Calculated properties

Formula; System; Theory; Remark; Result
reaction RuCl2(CO)3* + O* → RuCl2(CO)2* + CO2* on Ru(0001) precovered with 10.1 O per nm²; supercell area of 1.59 nm²; rev-vdW-DF2; "the barrier may be too high, as the path starts above the reactants' lowest state; the barrier may be too low, as DFT didn't follow the whole path; a lower path may have been missed; DFT didn't follow the whole path"; "Ru-C distance in the transition state (breaking bond) 1.91 Å; C-O distance in the transition state (forming bond) 1.79 Å; magnitude of the transition state's imaginary frequency (rigid slab) 343 cm-1; net Bader charge on the adsorbate in the transition state -0.76 e; zero-point correction to the forward barrier -0.04 eV"
the reaction AlH(CH3)2Cl* + NiCl* → AlH(CH3)Cl* + Ni(CH3)Cl* on Al-terminated NiAl(100); -; harmonic transition-state theory on optB88-vdW//rev-vdW-DF2; "the same calculation in rev-vdW-DF2 missed its lab check on barriers; a bond is so stretched that an adsorbate may be little more than its pieces"; "log10 of the forward rate constant in s⁻¹ (200 °C, per site at unit coverages) 7.1; log10 of the forward rate constant in s⁻¹ (300 °C, per site at unit coverages) 8.1; log10 of the forward rate constant in s⁻¹ (400 °C, per site at unit coverages) 8.8"
alpha-quartz SiO2(0001) carrying 9.7 geminal silanols per square nanometre; "band of the O-H stretch of hydrogen-bonded OH bonded to Si (the lower in wavenumber of 2 such; 4 modes per cell) at the reacting site before the step O-H* + HfCl4 → O-HfCl3* + HCl, 1.4 nm² surface cell"; rev-vdW-DF2; such values missed their lab check in r2SCAN+rVV10; harmonic wavenumber (intensity-weighted mean) 3258 cm-1
beta-ZrF4 (100); reaction Zr(tfac)2* + F* + Htfac(g) → Zr(tfac)3* + HF(g) (tfac = trifluoroacetylacetonate) at a top Zr atom (originally bonded to 6 F), 1.54 nm² supercell; rev-vdW-DF2//r2SCAN+rVV10; "not checked against measurements; a state may be metastable; crowded by its periodic images"; reaction energy of the ligand's uptake 0.45 eV